Compound, Symmetry, Case, Functional, Remark, A_iso(¹³C) [MHz], ¹³C anisotropic hyperfine parameter b (A∥ = a + 2b) [MHz]
4H-CSi, -, "titanium substituting for silicon next to a silicon vacancy defect, 4H polytype, charge -3, spin 1/2, on the hexagonal site of Si and the quasi-cubic site of Si, about C1 symmetry, nucleus: C with 3 Si at 1.80 to 1.82 Å, 3.37 Å from the atom with the most spin", DD-PBE0 on HSE06 geometries, "rough, as it's sensitive to the k-mesh", 15.6, 6.98
C, Fd-3m, "substitutional aluminum, charge +1, spin 1, about C3v symmetry, nucleus: C with 4 C at 1.49 to 1.56 Å, 1.49 Å from the atom with the most spin, mean of 3 alike", r²SCAN on HSE06 geometries, probably depends on the cell's size; in a test radical the isotropic part was over 25% off the all-electron value, -3.28, 1.13